* Cd4Mg2SeTe5 (Cm): DFT (LDA) computed direct band gap 1.121 eV
* MgCd2O3 (P3m1): DFT-HSE06 computed direct band gap 1.189 eV
* Sn2GeS6 (R-3): PBE0 computed direct band gap 2.930 eV
* CaNbVO6 (Cm), +3% shear, axes [010] and [100]: DFT-HSE06 computed direct band gap 4.068 eV, median photon energy hν for optical transitions 8.125 eV
* Al2TiO5 (aluminum titanate) (Pnnm), under biaxial strain of +3% in the (010) plane: DFT-HSE06 computed direct band gap 5.541 eV, average in-plane stress (tensile positive) 7.994 GPa
* ScBiO3 (Cc), +0.75% uniaxial strain along [001]: DFT-r2SCAN computed direct band gap 3.239 eV
* ramsdellite titanium dioxide, -1.2% uniaxial strain parallel to [001]: DFT-HSE06 computed direct band gap 4.270 eV, E(ε) − E(0) 0.400 meV/atom, uniaxial stress σ (positive in tension) -0.932 GPa; vs measured: unstrained TiO2 (anatase, I41/amd): smallest direct gap 3.5 eV
* Mg6S2SeTe3 (P3m1): optB88-vdW computed direct band gap 1.678 eV
* InGaPAs (Pmm2), under biaxial strain of -1.6% in the (001) plane: M08-SO computed direct band gap 2.786 eV
* cubic cadmium selenide (F-43m): DFT (LDA) computed direct band gap 0.373 eV; vs measured: band gap 1.77 eV (cubic, 0 K value)
* CsRbPb2Br6 (P4/mmm): DD-RSH-CAM (remark: doubtful: the k-points may have missed a band edge, or a crossing of bands) computed direct band gap 2.950 eV
* C22H4F8O2 (P-1), external pressure of 2 GPa: HISS computed direct band gap 2.890 eV
* Y2ScAlO6 (R-3): DFT-PBEsol computed direct band gap 4.369 eV
* Lu2S3 (lutetium sulfide) (Pnma): HSE06+D3(BJ) computed direct band gap 1.449 eV, median photon energy hν for optical transitions 6.269 eV
* InGaO3 (C2/c): SCAN computed direct band gap 2.119 eV; vs measured: InGaO3 (β-Ga2O3 type, C2/m): band gap 3.3 eV (approximate)
* B-type scandium oxide: DFT-r2SCAN computed direct band gap 4.295 eV; vs measured: Sc2O3 (Ia-3): band gap 6.0 eV (approximate)